Simulation summary

Formula & Symmetry & System & Theory & Magnetic moment [μB/atom] \\
\hline
Rh2CoBi & I4/mmm & spins parallel & PBEsol+SOC & 0.52 \\